Relaxed structures from a DFT study of Sc on Hf's site near the interface of amorphous HfO2 on amorphous SiO2

They can include metastable forms and reference structures, such as a clean host or a free molecule. Learned potentials proposed many of the starting structures, and made any amorphous part.

A periodic cell (Hf39O150ScSi35, charge -1), relaxed in r2SCAN:
225
Lattice="11 0 0 0 11 0 0 0 24.3671" pbc="T T T"
Si 8.252 2.384 0
O 3.031 1.815 0.059
Hf 8.001 7.315 0.092
Sc 3.614 10.804 0.308
O 7.383 1.083 0.361
O 1.167 3.263 0.595
O 1.139 8.549 1.023
O 9.396 2.798 1.096
Hf 10.614 4.596 1.127
Hf 4.593 7.402 1.059
O 8.903 5.858 1.207
O 8.845 8.776 1.363
O 6.466 6.658 1.537
Hf 7.396 10.372 1.488
Hf 10.965 10.568 1.653
O 1.962 10.966 1.776
O 4.388 9.37 1.881
O 4.139 1.005 2.048
O 9.088 0.238 2.114
Hf 2.308 2.128 2.12
O 0.641 5.827 2.31
O 3.366 6.762 2.473
O 3.945 3.478 2.586
Hf 7.584 5.178 2.644
O 7.298 3.096 2.766
O 6.277 0.303 2.876
O 0.169 1.371 2.856
Hf 9.206 2.059 3.15
Hf 5.526 2.165 3.051
O 9.603 4.279 3.146
Hf 1.363 7.617 3.054
O 10.931 9.158 3.093
O 7.314 9.191 3.259
Hf 3.428 10.394 3.341
O 1.37 3.487 3.439
Hf 9.082 8.29 3.386
Hf 3.799 5.155 3.737
O 5.818 5.239 3.735
O 2.631 1.196 4.045
O 8.048 6.575 4.064
Hf 0.208 4.971 4.344
O 10.671 7.074 4.341
O 2.541 8.782 4.256
O 8.214 0.722 4.425
O 2.02 6.011 4.636
Hf 6.563 10.282 4.784
O 5.494 1.771 4.947
Hf 1.118 2.052 5.04
O 4.556 10.222 4.981
O 9.993 2.518 5.108
O 9.113 9.071 5.287
O 3.758 3.906 5.382
O 6.064 8.279 5.423
Hf 6.501 6.241 5.522
O 4.404 6.37 5.519
O 0.217 0.231 5.691
O 1.17 3.926 5.886
O 7.402 4.449 5.895
Hf 9.144 0.336 6.112
O 10.06 5.364 6.069
Hf 4.102 8.431 6.076
Hf 9.805 7.38 6.253
Hf 4.355 2.282 6.495
Hf 9.004 3.664 6.624
Hf 2.638 5.207 6.606
O 2.341 1.67 6.713
O 7.234 10.683 6.683
O 7.98 6.892 7.003
O 0.451 8.11 7.119
O 8.382 1.833 7.194
Hf 0.821 10.157 7.233
O 2.763 9.781 7.298
O 3.069 7.087 7.41
O 4.852 0.55 7.522
O 5.851 2.879 7.748
O 9.777 10.275 7.772
O 5.03 8.748 7.863
O 3.359 3.733 7.994
O 10.967 3.075 8.094
O 1.182 5.553 8.073
Hf 6.736 0.985 8.235
O 5.723 5.797 8.17
Hf 1.774 2.285 8.586
O 8.771 4.268 8.56
O 0.842 0.48 8.73
Hf 1.636 7.452 8.804
Hf 7.721 6.054 8.857
Hf 3.988 10.361 8.94
Hf 5.07 4.056 9.314
Hf 10.755 4.668 9.293
O 9.719 6.543 9.259
Hf 4.875 7.392 9.329
O 3.313 1.283 9.531
O 0.396 8.964 9.602
O 6.063 10.446 9.586
O 8.387 1.131 9.672
O 3.151 8.533 9.655
Hf 10.047 10.814 9.74
O 6.918 7.603 9.814
O 3.719 5.835 9.937
O 5.933 2.206 10.166
O 6.851 4.644 10.22
O 1.354 3.568 10.319
O 1.009 6.308 10.533
Hf 7.93 2.924 10.631
O 9.019 9.283 10.66
Hf 10.38 7.703 10.908
O 9.805 3.709 10.955
Hf 7.021 9.36 10.999
O 3.954 3.655 11.056
O 10.792 0.91 11.158
O 5.106 8.326 11.305
O 3.901 10.592 11.297
Hf 4.221 1.671 11.421
Hf 2.547 5.086 11.444
Hf 0.25 2.614 11.919
O 9.024 6.643 11.983
Si 4.181 9.305 12.226
O 7.308 10.88 12.201
O 2.353 1.863 12.328
O 7.829 2.417 12.505
O 0.317 8.074 12.588
O 1.049 4.365 12.947
O 5.412 1.545 12.991
O 3.502 5.92 12.959
O 7.27 8.217 13.008
O 2.938 8.68 13.046
Si 6.981 1.162 13.12
Si 8.423 7.096 13.382
O 5.216 9.728 13.439
Si 1.861 1.418 13.835
O 0.333 1.906 13.796
O 2.002 10.851 14.038
Si 0.062 7.704 14.127
O 9.678 4.168 14.225
O 7.744 5.899 14.224
Si 6.165 8.657 14.177
Si 4.34 6.018 14.318
Si 0.264 4.622 14.376
O 5.37 7.285 14.417
O 9.461 7.875 14.368
Si 2.355 9.349 14.417
O 5.1 4.592 14.54
O 0.421 6.206 14.568
O 7.444 0.852 14.656
O 2.836 2.162 14.869
O 1.022 8.659 15.001
Si 8.45 4.755 15.133
O 7.033 9.339 15.363
O 3.483 9.309 15.58
O 7.257 3.806 15.722
O 0.792 3.947 15.737
O 3.434 6.236 15.659
Si 7.701 10.784 15.832
Si 5.634 3.896 15.911
O 4.994 2.434 16.239
O 9.281 10.777 16.284
Si 3.438 1.99 16.355
O 9.234 5.398 16.394
O 0.379 1.457 16.706
O 3.13 0.511 16.899
Si 0.945 2.975 17.009
O 5.069 4.814 17.145
Si 4.143 6.157 17.118
Si 3.418 9.941 17.07
O 6.929 0.179 17.197
O 2.539 2.94 17.322
Si 10.152 0.618 17.386
O 5.19 7.363 17.409
Si 8.877 5.663 17.942
O 2.381 9.038 17.919
O 4.777 9.902 17.872
O 9.209 1.771 18.047
O 7.495 6.428 17.985
O 2.991 6.377 18.228
O 0.153 3.506 18.323
Si 6.234 10.287 18.34
Si 6.366 7.395 18.529
O 10.05 6.51 18.623
O 7.001 8.882 18.597
O 10.739 10.689 18.601
O 8.646 4.253 18.681
Si 9.696 3.06 18.893
Si 2.57 7.789 18.945
O 6.131 0.065 19.739
O 1.196 7.527 19.673
Si 10.658 7.231 19.923
O 5.84 6.867 19.968
O 3.64 8.214 20.076
Si 10.172 10.251 20.077
O 8.731 10.938 20.135
O 9.949 8.66 20.163
O 9.726 2.759 20.479
Si 7.318 0.255 20.812
Si 4.676 7.373 20.993
O 7.293 1.816 21.176
O 10.539 6.28 21.218
O 0.076 10.749 21.335
Si 8.521 2.798 21.552
O 7.849 4.25 21.726
O 3.885 6.144 21.678
O 5.338 8.377 22.055
O 7.187 10.243 22.054
O 5.297 4.175 22.609
O 1.149 1.738 22.663
Si 0.597 0.2 22.807
O 2.684 4.006 22.841
Si 10.749 6.679 22.78
Si 6.818 4.613 22.934
Si 3.954 5.051 22.892
O 1.127 7.567 22.89
Si 5.95 9.612 22.881
O 9.089 2.277 22.971
O 6.941 6.177 23.209
O 9.511 7.584 23.244
O 1.84 10.166 23.269
O 4.949 10.761 23.3
Si 2.001 2.755 23.613
O 10.854 5.356 23.697
Si 1.828 8.598 23.904
O 10.62 0.007 24.07
O 3.416 8.473 24.094
O 7.285 3.717 24.242
O 4.072 5.824 24.296
O 6.598 8.977 24.288

A periodic cell (Hf39O150ScSi35, charge -1), relaxed in HSE06:
225
Lattice="11 0 0 0 11 0 0 0 24.3671" pbc="T T T"
O 5.246 10.165 0.004
O 6.996 3.685 0.059
Hf 8.028 7.349 0.147
Si 7.962 2.379 0.19
Sc 3.334 10.887 0.153
O 0.695 8.801 0.465
O 1.159 3.305 0.558
O 7.004 1.262 0.937
Hf 4.303 7.664 0.901
O 9.277 2.818 1.068
Hf 10.603 4.649 1.148
O 1.673 0.29 1.222
O 6.243 7.995 1.238
Hf 10.864 10.45 1.339
O 8.995 8.691 1.406
O 8.715 5.813 1.477
Hf 7.252 10.055 1.484
O 4.001 0.876 1.884
O 9.017 0.138 1.957
Hf 2.263 2.096 2.013
O 3.256 9.101 2.055
O 0.664 5.893 2.281
O 4.21 3.378 2.528
O 3.477 6.632 2.456
Hf 5.657 1.933 2.69
O 0.165 1.406 2.887
O 0.232 9.138 2.945
O 5.821 10.761 2.924
O 7.379 3.019 2.971
Hf 9.242 1.873 3.07
O 9.841 4.129 3.216
Hf 7.93 4.962 3.205
Hf 1.737 7.688 3.204
O 7.567 9.154 3.324
O 1.545 3.466 3.384
Hf 9.382 8.309 3.395
Hf 3.704 10.448 3.466
O 6.017 5.516 3.643
Hf 4.047 5.077 3.67
O 2.542 1.009 3.896
O 8.179 0.6 4.348
Hf 0.431 5.016 4.29
O 8.374 6.683 4.316
O 10.954 7.126 4.394
O 5.383 1.664 4.637
O 2.241 5.975 4.587
O 2.695 8.753 4.594
Hf 6.661 10.121 4.835
Hf 1.13 1.992 4.943
O 10.004 2.314 5.148
O 4.666 10.159 5.191
O 3.916 3.884 5.339
O 9.329 9.103 5.308
O 7.678 4.434 5.431
O 6.165 8.196 5.458
O 4.52 6.293 5.582
O 0.298 0.178 5.653
Hf 6.585 6.252 5.651
O 1.294 3.88 5.799
O 10.212 5.298 5.992
Hf 9.215 0.348 6.052
Hf 4.136 8.365 6.137
Hf 9.861 7.3 6.183
Hf 4.468 2.188 6.327
Hf 9.121 3.621 6.542
O 2.442 1.639 6.592
Hf 2.773 5.151 6.571
O 7.319 10.658 6.683
O 8.399 1.84 7.142
O 8.082 6.78 7.051
O 0.47 8.044 7.14
Hf 0.849 10.083 7.177
O 2.786 9.693 7.379
O 4.903 0.549 7.535
O 3.185 7.004 7.468
O 5.928 2.871 7.594
O 9.841 10.323 7.742
O 3.436 3.682 7.943
O 5.095 8.742 7.909
O 0.042 3.045 8.01
O 1.266 5.519 8.024
O 5.842 5.758 8.105
Hf 6.792 0.968 8.212
Hf 1.854 2.235 8.472
O 8.845 4.262 8.45
O 0.921 0.443 8.66
Hf 1.689 7.423 8.785
Hf 7.807 6.017 8.932
Hf 4.04 10.325 8.944
Hf 5.134 3.996 9.23
Hf 10.848 4.63 9.227
O 9.796 6.481 9.298
Hf 4.921 7.354 9.333
O 3.342 1.264 9.504
O 8.449 1.096 9.635
O 0.434 8.932 9.613
O 6.121 10.438 9.587
O 3.206 8.47 9.68
Hf 10.136 10.776 9.71
O 6.953 7.579 9.815
O 3.826 5.77 9.94
O 5.982 2.189 10.05
O 6.915 4.593 10.174
O 1.41 3.544 10.278
O 1.096 6.273 10.495
Hf 7.994 2.874 10.574
O 9.079 9.262 10.651
O 9.854 3.681 10.877
Hf 10.422 7.662 10.907
O 4.01 3.626 11.01
Hf 7.073 9.344 10.978
O 10.856 0.907 11.111
O 5.148 8.325 11.297
O 3.912 10.572 11.257
Hf 4.21 1.658 11.376
Hf 2.614 5.061 11.43
Hf 0.295 2.614 11.872
O 8.992 6.641 11.943
Si 4.195 9.295 12.197
O 7.342 10.859 12.184
O 2.385 1.875 12.342
O 7.864 2.401 12.438
O 0.368 7.892 12.596
O 5.438 1.55 12.9
Si 6.996 1.167 13.048
O 1.021 4.346 12.976
O 3.494 5.898 13.001
O 7.274 8.21 13.005
O 2.933 8.698 13.009
Si 8.409 7.065 13.357
O 5.209 9.732 13.419
Si 1.842 1.422 13.833
O 0.324 1.921 13.763
O 1.932 10.848 13.991
Si 0.068 7.605 14.14
O 7.721 5.877 14.2
Si 6.166 8.671 14.155
O 9.638 4.158 14.288
O 9.469 7.812 14.336
Si 0.237 4.557 14.423
Si 4.325 6.043 14.366
O 5.362 7.308 14.418
Si 2.304 9.352 14.365
O 7.414 0.914 14.591
O 5.071 4.618 14.606
O 0.42 6.136 14.666
O 2.789 2.141 14.904
O 0.994 8.633 14.958
Si 8.407 4.769 15.168
O 7.032 9.388 15.319
O 3.394 9.344 15.554
O 3.469 6.294 15.737
O 7.216 3.824 15.768
O 0.698 3.878 15.817
Si 7.645 10.857 15.764
Si 5.598 3.919 15.973
O 4.932 2.469 16.28
O 9.194 10.923 16.258
Si 3.385 2.011 16.394
O 9.14 5.453 16.431
O 3.096 0.533 16.944
O 0.29 1.444 16.87
Si 3.357 9.96 17.042
O 6.831 0.284 17.086
Si 0.88 2.957 17.123
O 5.054 4.83 17.217
Si 4.191 6.212 17.192
O 2.483 2.937 17.372
O 5.304 7.355 17.446
Si 9.982 0.679 17.465
O 4.77 9.835 17.722
Si 8.931 5.744 17.995
O 2.356 9.098 17.964
O 9.127 1.845 18.228
O 7.598 6.557 18.201
Si 6.161 10.375 18.219
O 3.077 6.5 18.327
O 0.148 3.481 18.477
O 10.171 6.6 18.539
Si 6.428 7.531 18.594
O 7.011 9.04 18.554
O 10.324 10.606 18.625
O 8.715 4.368 18.797
Si 2.591 7.895 19.034
Si 9.675 3.12 19.076
O 5.938 0.243 19.538
O 1.212 7.615 19.747
Si 10.672 7.262 19.918
O 5.894 7.132 20.067
Si 9.863 10.241 20.141
O 3.647 8.393 20.166
O 9.89 8.636 20.271
O 8.365 10.745 20.468
Si 6.967 0.494 20.739
O 9.635 2.862 20.683
O 7.166 2.08 20.819
O 10.481 6.193 21.117
Si 4.708 7.571 21.081
O 10.856 10.994 21.166
Si 8.319 2.85 21.64
O 3.916 6.296 21.667
O 7.769 4.319 21.992
O 6.269 10.972 22.087
O 5.38 8.501 22.236
Si 0.445 0.389 22.617
O 1.055 1.913 22.571
O 1.033 7.557 22.607
O 5.167 4.251 22.655
Si 10.676 6.627 22.676
O 2.561 4.188 22.776
Si 3.858 5.191 22.866
O 1.709 10.315 22.862
O 8.505 2.052 23.048
Si 6.657 4.633 23.14
O 9.406 7.461 23.143
Si 6.09 9.71 23.058
Si 1.967 2.873 23.524
O 6.768 6.159 23.547
Si 1.582 8.761 23.518
O 10.792 5.382 23.708
O 10.462 0.147 23.841
O 7.488 9.323 23.777
O 3.148 8.66 23.886
O 3.111 1.95 24.195
O 3.935 5.986 24.255

A periodic cell (Hf39O150ScSi35, charge -1), relaxed in HSE06:
225
Lattice="11 0 0 0 11 0 0 0 24.3671" pbc="T T T"
Si 8.23 2.38 -0.001
O 3.026 1.819 0.059
Hf 7.988 7.309 0.083
Sc 3.606 10.812 0.304
O 7.366 1.086 0.38
O 1.162 3.262 0.587
Hf 4.581 7.398 1.046
O 1.144 8.557 1.016
O 9.381 2.802 1.084
Hf 10.607 4.596 1.115
O 8.894 5.85 1.196
O 8.819 8.762 1.362
O 6.458 6.655 1.522
Hf 7.391 10.364 1.494
Hf 10.971 10.577 1.643
O 1.966 10.976 1.767
O 4.374 9.371 1.862
O 4.136 1.011 2.042
O 9.088 0.231 2.101
Hf 2.309 2.133 2.12
O 0.633 5.826 2.304
O 3.365 6.755 2.465
O 3.947 3.479 2.604
Hf 7.582 5.176 2.631
O 0.162 1.37 2.842
O 7.293 3.099 2.766
O 6.262 0.292 2.884
Hf 5.524 2.16 3.047
Hf 1.366 7.62 3.04
Hf 9.204 2.054 3.136
O 9.604 4.271 3.133
O 10.927 9.156 3.068
O 7.32 9.199 3.266
Hf 3.434 10.398 3.332
O 1.358 3.479 3.434
Hf 9.085 8.296 3.383
Hf 3.81 5.165 3.745
O 5.827 5.254 3.731
O 2.617 1.192 4.035
O 8.054 6.577 4.047
O 2.536 8.79 4.231
Hf 0.212 4.977 4.324
O 10.68 7.082 4.33
O 8.216 0.719 4.417
O 2.026 6.008 4.628
Hf 6.565 10.284 4.787
O 5.475 1.774 4.942
Hf 1.115 2.056 5.037
O 4.556 10.207 4.973
O 9.985 2.506 5.105
O 9.124 9.063 5.286
O 3.759 3.919 5.392
O 6.072 8.288 5.437
Hf 6.516 6.256 5.506
O 4.417 6.381 5.513
O 0.218 0.243 5.693
O 1.162 3.932 5.873
O 7.4 4.463 5.894
O 10.059 5.367 6.039
Hf 9.145 0.365 6.11
Hf 4.108 8.433 6.084
Hf 9.813 7.38 6.243
Hf 4.354 2.289 6.5
Hf 9.002 3.68 6.613
Hf 2.627 5.206 6.604
O 2.341 1.683 6.713
O 7.245 10.703 6.678
O 7.995 6.887 7.005
O 0.445 8.121 7.122
O 8.378 1.853 7.194
Hf 0.82 10.166 7.229
O 2.76 9.775 7.301
O 3.064 7.082 7.402
O 4.854 0.555 7.524
O 5.845 2.879 7.757
O 9.788 10.306 7.768
O 5.024 8.746 7.871
O 3.359 3.737 7.998
O 10.987 3.079 8.109
O 1.175 5.565 8.069
Hf 6.737 0.99 8.238
O 5.727 5.8 8.201
O 8.796 4.292 8.54
Hf 1.782 2.288 8.593
O 0.857 0.478 8.733
Hf 1.637 7.46 8.798
Hf 7.726 6.055 8.862
Hf 3.991 10.361 8.938
Hf 5.077 4.058 9.323
Hf 10.763 4.673 9.3
O 9.72 6.543 9.284
Hf 4.879 7.393 9.341
O 3.321 1.284 9.54
O 0.395 8.965 9.603
O 6.064 10.447 9.582
O 8.386 1.129 9.67
O 3.155 8.531 9.654
Hf 10.06 10.819 9.74
O 6.918 7.606 9.818
O 3.732 5.834 9.954
O 5.936 2.21 10.173
O 6.872 4.63 10.212
O 1.359 3.577 10.331
O 1.018 6.313 10.527
Hf 7.934 2.909 10.644
O 9.028 9.29 10.66
O 9.807 3.699 10.949
Hf 10.384 7.707 10.914
Hf 7.027 9.363 10.994
O 3.955 3.655 11.061
O 10.793 0.923 11.151
O 5.111 8.339 11.309
O 3.909 10.596 11.304
Hf 4.223 1.673 11.428
Hf 2.555 5.091 11.451
Hf 0.257 2.619 11.923
O 9.025 6.651 11.985
Si 4.187 9.312 12.233
O 7.306 10.873 12.202
O 2.355 1.864 12.343
O 7.836 2.403 12.511
O 0.326 8.047 12.597
O 5.421 1.541 12.99
O 1.041 4.368 12.957
O 3.508 5.915 12.971
O 7.273 8.215 13.007
O 2.94 8.695 13.049
Si 6.984 1.153 13.122
Si 8.426 7.095 13.383
O 5.219 9.724 13.448
Si 1.852 1.416 13.844
O 0.333 1.917 13.799
O 1.964 10.847 14.033
Si 0.062 7.69 14.133
O 9.675 4.166 14.245
O 7.749 5.896 14.218
Si 6.173 8.654 14.175
Si 4.348 6.019 14.326
Si 0.26 4.615 14.39
O 5.378 7.285 14.419
O 9.464 7.87 14.366
Si 2.342 9.354 14.416
O 5.103 4.594 14.551
O 0.414 6.196 14.587
O 7.452 0.842 14.653
O 2.832 2.135 14.886
O 1.021 8.647 15.001
Si 8.446 4.761 15.14
O 7.046 9.334 15.355
O 3.463 9.335 15.581
O 7.253 3.812 15.727
O 0.789 3.939 15.748
O 3.451 6.239 15.669
Si 7.709 10.777 15.827
Si 5.633 3.896 15.919
O 4.989 2.438 16.244
O 9.285 10.781 16.286
Si 3.438 1.987 16.37
O 9.216 5.415 16.399
O 0.38 1.455 16.715
O 3.139 0.517 16.935
Si 0.946 2.969 17.018
Si 4.154 6.153 17.126
Si 3.415 9.944 17.077
O 6.931 0.166 17.186
O 5.07 4.808 17.153
O 2.538 2.939 17.328
Si 10.153 0.617 17.39
O 5.208 7.348 17.42
O 2.387 9.036 17.926
O 4.783 9.884 17.857
Si 8.884 5.662 17.952
O 7.505 6.422 18.031
O 9.215 1.767 18.057
O 3.003 6.379 18.23
O 0.162 3.494 18.336
Si 6.236 10.277 18.327
Si 6.372 7.393 18.546
O 10.062 6.503 18.624
O 7.003 8.878 18.597
O 10.735 10.686 18.602
O 8.66 4.246 18.677
Si 9.704 3.055 18.901
Si 2.576 7.786 18.947
O 6.134 0.063 19.718
O 1.204 7.515 19.668
Si 10.667 7.227 19.92
O 5.839 6.878 19.983
O 3.637 8.211 20.083
Si 10.177 10.247 20.077
O 8.733 10.922 20.148
O 9.965 8.657 20.156
O 9.72 2.761 20.486
Si 7.313 0.251 20.798
Si 4.67 7.373 21
O 7.287 1.812 21.148
O 10.543 6.284 21.216
O 0.085 10.747 21.329
Si 8.506 2.79 21.547
O 7.834 4.239 21.723
O 3.882 6.141 21.677
O 7.162 10.249 22.042
O 5.327 8.376 22.065
O 5.286 4.168 22.601
O 1.155 1.733 22.659
Si 0.604 0.197 22.799
O 2.68 4.001 22.837
Si 10.741 6.683 22.777
Si 6.805 4.604 22.928
Si 3.949 5.046 22.887
O 1.111 7.578 22.891
Si 5.938 9.617 22.878
O 9.057 2.262 22.967
O 6.934 6.163 23.204
O 9.497 7.576 23.236
O 1.844 10.165 23.264
O 4.937 10.759 23.303
Si 1.999 2.754 23.609
O 10.853 5.363 23.693
Si 1.823 8.6 23.897
O 10.631 0.002 24.059
O 3.406 8.462 24.085
O 7.264 3.708 24.234
O 4.067 5.816 24.288
O 6.598 8.985 24.279

A periodic cell (Hf39O150ScSi35, net moment 1 μB), relaxed in HSE06:
225
Lattice="11 0 0 0 11 0 0 0 24.3671" pbc="T T T"
O 5.258 10.169 -0.002
Sc 3.399 10.956 0.044
O 6.987 3.712 0.059
Si 7.927 2.39 0.2
Hf 8.053 7.367 0.151
O 0.586 8.931 0.362
O 1.175 3.314 0.527
O 6.929 1.286 0.921
Hf 4.287 7.695 0.92
O 1.595 0.35 1.013
O 9.24 2.832 1.083
Hf 10.584 4.648 1.148
O 6.234 8.015 1.229
O 9.017 8.73 1.417
O 8.722 5.851 1.516
Hf 7.208 10.05 1.482
Hf 10.794 10.431 1.472
O 3.927 0.81 1.846
O 8.938 0.173 1.881
Hf 2.281 2.146 1.993
O 3.159 9.072 2.107
O 0.657 5.861 2.287
O 4.13 3.335 2.51
O 3.483 6.618 2.462
Hf 5.622 1.909 2.677
O 0.095 1.242 2.846
O 5.785 10.743 2.914
O 7.325 2.995 2.979
O 0.228 9.101 2.954
Hf 9.211 1.866 3.078
O 9.812 4.096 3.222
Hf 7.908 4.941 3.228
Hf 1.752 7.649 3.25
O 7.549 9.124 3.311
O 1.453 3.392 3.36
Hf 9.345 8.238 3.402
Hf 3.681 10.417 3.49
Hf 4.049 5.069 3.687
O 6.004 5.489 3.657
O 2.481 0.967 3.829
O 8.172 0.564 4.33
Hf 0.405 4.981 4.299
O 8.356 6.646 4.336
O 10.943 7.089 4.399
O 5.32 1.635 4.612
O 2.231 5.934 4.575
O 2.679 8.731 4.638
Hf 6.653 10.075 4.842
Hf 1.121 1.943 4.961
O 10.009 2.28 5.132
O 4.664 10.127 5.198
O 3.898 3.851 5.322
O 9.315 9.064 5.288
O 7.678 4.404 5.438
O 6.159 8.152 5.468
O 4.501 6.259 5.582
O 0.299 0.136 5.662
Hf 6.573 6.206 5.712
O 1.292 3.847 5.781
Hf 9.213 0.302 6.044
O 10.205 5.27 5.999
Hf 9.865 7.273 6.197
Hf 4.135 8.337 6.164
Hf 4.463 2.168 6.34
O 2.437 1.61 6.581
Hf 9.127 3.584 6.561
Hf 2.766 5.121 6.578
O 7.313 10.626 6.671
O 8.402 1.8 7.127
O 8.09 6.768 7.064
O 0.478 8.011 7.136
Hf 0.847 10.049 7.201
O 2.787 9.67 7.396
O 4.902 0.528 7.535
O 3.185 6.974 7.472
O 5.935 2.85 7.583
O 9.831 10.289 7.737
O 3.44 3.649 7.926
O 5.099 8.717 7.919
O 0.035 3.027 7.99
O 1.268 5.489 8.021
O 5.863 5.743 8.065
Hf 6.791 0.946 8.215
Hf 1.847 2.211 8.484
O 8.836 4.232 8.457
O 0.905 0.431 8.662
Hf 1.695 7.395 8.795
Hf 7.816 6.004 8.944
Hf 4.047 10.304 8.96
Hf 5.139 3.973 9.228
Hf 10.848 4.604 9.229
O 9.805 6.455 9.296
Hf 4.926 7.332 9.348
O 3.339 1.242 9.501
O 8.452 1.087 9.625
O 0.441 8.912 9.593
O 6.128 10.419 9.587
O 3.213 8.442 9.688
Hf 10.122 10.767 9.712
O 6.957 7.558 9.821
O 3.839 5.737 9.926
O 5.986 2.171 10.037
O 6.905 4.583 10.171
O 1.408 3.511 10.264
O 1.104 6.248 10.495
Hf 7.996 2.865 10.57
O 9.084 9.243 10.646
O 9.858 3.664 10.874
Hf 10.429 7.649 10.91
O 4.012 3.603 11
Hf 7.08 9.327 10.991
O 10.852 0.886 11.113
O 5.155 8.308 11.299
O 3.917 10.553 11.253
Hf 4.21 1.638 11.383
Hf 2.619 5.036 11.437
Hf 0.293 2.591 11.88
O 9.003 6.635 11.95
Si 4.205 9.28 12.202
O 7.359 10.857 12.17
O 2.387 1.867 12.341
O 7.872 2.397 12.431
O 0.381 7.899 12.587
O 5.451 1.537 12.894
Si 7.012 1.158 13.045
O 1.029 4.331 12.968
O 3.506 5.884 12.989
O 7.289 8.21 13.01
O 2.949 8.685 13.019
Si 8.426 7.066 13.368
O 5.228 9.73 13.41
Si 1.855 1.42 13.84
O 0.33 1.902 13.766
O 1.971 10.849 13.997
Si 0.086 7.611 14.134
O 7.74 5.888 14.226
Si 6.177 8.668 14.16
O 9.647 4.161 14.287
O 9.489 7.821 14.335
Si 0.246 4.558 14.419
Si 4.334 6.04 14.358
O 5.368 7.307 14.404
Si 2.326 9.349 14.374
O 7.446 0.903 14.582
O 5.086 4.62 14.604
O 0.438 6.138 14.647
O 2.794 2.163 14.9
O 1.01 8.636 14.957
Si 8.424 4.769 15.184
O 7.037 9.387 15.326
O 3.416 9.339 15.563
O 3.472 6.297 15.723
O 7.228 3.832 15.781
O 0.706 3.882 15.813
Si 7.641 10.86 15.774
Si 5.608 3.932 15.979
O 4.934 2.486 16.287
O 9.177 10.919 16.318
Si 3.387 2.028 16.392
O 9.173 5.432 16.451
O 3.097 0.545 16.924
O 0.278 1.46 16.885
Si 3.35 9.973 17.043
O 6.785 0.31 17.062
Si 0.879 2.97 17.128
O 5.062 4.852 17.216
Si 4.197 6.233 17.177
O 2.481 2.943 17.378
O 5.309 7.382 17.415
Si 9.972 0.707 17.496
O 4.743 9.846 17.766
Si 8.941 5.766 18.004
O 2.329 9.12 17.954
O 9.111 1.881 18.24
O 7.602 6.582 18.161
Si 6.145 10.402 18.211
O 3.088 6.53 18.317
O 0.148 3.502 18.482
O 7.02 9.075 18.522
O 10.164 6.647 18.554
Si 6.438 7.564 18.554
O 10.34 10.673 18.693
O 8.729 4.412 18.846
Si 2.592 7.922 19.02
Si 9.678 3.147 19.09
O 5.933 0.272 19.533
O 1.227 7.63 19.759
Si 10.685 7.29 19.93
O 5.912 7.179 20.037
O 3.653 8.436 20.146
Si 9.842 10.271 20.182
O 9.923 8.672 20.315
O 8.335 10.741 20.491
Si 6.949 0.518 20.741
O 9.649 2.857 20.698
O 7.168 2.099 20.834
Si 4.723 7.615 21.042
O 10.495 6.221 21.132
O 10.758 0.044 21.284
O 3.934 6.343 21.635
Si 8.335 2.847 21.654
O 7.809 4.322 22.011
O 6.247 0.002 22.094
O 5.383 8.524 22.224
O 1.196 1.994 22.457
Si 0.576 0.498 22.576
O 5.19 4.305 22.638
O 1.07 7.565 22.627
Si 10.699 6.65 22.687
O 2.588 4.277 22.777
Si 3.894 5.261 22.841
O 1.757 10.355 22.783
Si 6.106 9.719 23.042
O 8.502 2.037 23.069
Si 6.682 4.661 23.133
O 9.438 7.497 23.164
Si 2.025 2.949 23.497
O 6.814 6.186 23.536
Si 1.57 8.817 23.501
O 10.79 5.401 23.721
O 7.503 9.343 23.772
O 3.123 8.735 23.932
O 10.73 0.46 23.978
O 3.164 2.014 24.169
O 3.972 6.057 24.232
